Simulation summary

Crystal	Functional	Remark	Calculated insulator gap [eV]
amorphous MgO on InP	dielectric-dependent PBE0	a learned potential made the glass; this method failed its lab check	5.660
1L-MoS2 channel with an a-In2O3 dielectric	dielectric-dependent PBE0	a learned potential made the glass; this method failed its lab check	2.353
GaN channel with an a-AlO0.6N0.6 dielectric	dielectric-dependent PBE0	a learned potential made the glass	4.698
amorphous Ta0.7Si0.3O2.01N0.22 on GaN	dielectric-dependent PBE0	a learned potential made the glass	5.571
amorphous Ta0.6Nb0.4O2.5 on 4H-SiC	dielectric-dependent PBE0	a learned potential made the glass	5.425
SiGe channel with an a-BaSiO3 dielectric	dielectric-dependent PBE0	a learned potential made the glass; this method failed its lab check	6.904
4H-SiC channel with an a-Sc0.7Ti0.3O1.65 dielectric	dielectric-dependent PBE0	a learned potential made the glass	5.246
amorphous Sc0.7Ga0.3O1.5 on InGaAs2	dielectric-dependent PBE0	a learned potential made the glass; this method failed its lab check	5.710
GaN channel with an a-Al0.9Sr0.1O0.88N0.38 dielectric	dielectric-dependent PBE0	a learned potential made the glass	5.076
GaN channel with an a-Zr0.6Ti0.4O2 dielectric	dielectric-dependent PBE0	a learned potential made the glass	4.989
1L-WSe2 channel with an a-Mg0.7Sc0.3O1.15 dielectric	dielectric-dependent PBE0	a learned potential made the glass; this method failed its lab check	5.808
amorphous Y0.6Nb0.4O1.16N0.5 on GaN	dielectric-dependent PBE0	a learned potential made the glass	4.058
4H-SiC channel with an a-Si0.9B0.1O0.43N1.01 dielectric	dielectric-dependent PBE0	a learned potential made the glass	5.834
GaN channel with an a-Al0.6P0.4O1.9 dielectric	dielectric-dependent PBE0	a learned potential made the glass	8.619
GaN channel with an a-Lu0.7Hf0.3O1.2N0.3 dielectric	dielectric-dependent PBE0	a learned potential made the glass	4.432
Si channel with an a-Be0.5Hf0.5O0.91N0.39 dielectric	dielectric-dependent PBE0	a learned potential made the glass; this method failed its lab check	4.784
4H-SiC channel with an a-Zr0.7Sr0.3O1.7 dielectric	dielectric-dependent PBE0	a learned potential made the glass	5.811
4H-SiC channel with an a-P0.8Ta0.2O2.5 dielectric	dielectric-dependent PBE0	a learned potential made the glass	7.362
4H-SiC channel with an a-Al0.9Pr0.1O1.5 dielectric	dielectric-dependent PBE0	a learned potential made the glass; 4f levels left out	6.989
Ge channel with an a-Y0.6Ga0.4O1.5 dielectric	dielectric-dependent PBE0	a learned potential made the glass; this method failed its lab check	5.482
GaN channel with an a-Pr2Si2O7 dielectric	dielectric-dependent PBE0	a learned potential made the glass; 4f levels left out	6.764
SiGe3 channel with an a-Hf0.9Ti0.1O2 dielectric	dielectric-dependent PBE0	a learned potential made the glass; this method failed its lab check	5.822
amorphous MgO on Ge	dielectric-dependent PBE0	a learned potential made the glass; this method failed its lab check	5.660
GaN channel with an a-Lu0.8Sc0.2O1.5 dielectric	dielectric-dependent PBE0	a learned potential made the glass	5.764
amorphous Ti0.6Si0.4O2 on InGaAs2	dielectric-dependent PBE0	a learned potential made the glass; this method failed its lab check	6.119
GaN channel with an a-Zr0.6Al0.4O1.8 dielectric	dielectric-dependent PBE0	a learned potential made the glass	6.080
1L-WS2 channel with an a-Al2O3 dielectric	dielectric-dependent PBE0	a learned potential made the glass; this method failed its lab check	7.250
Ge channel with an a-B0.5Si0.5O1.07N0.46 dielectric	dielectric-dependent PBE0	a learned potential made the glass; this method failed its lab check	7.592
4H-SiC channel with an a-Al0.6Mg0.4O0.95N0.24 dielectric	dielectric-dependent PBE0	a learned potential made the glass	5.284
Si channel with an a-Y0.7La0.3O1.09N0.27 dielectric	dielectric-dependent PBE0	a learned potential made the glass; this method failed its lab check	3.739
GaSb channel with an a-Zn0.8Al0.2O1.1 dielectric	dielectric-dependent PBE0	a learned potential made the glass; this method failed its lab check	3.922
amorphous AlGaO3 on Ge	dielectric-dependent PBE0	a learned potential made the glass; this method failed its lab check	5.827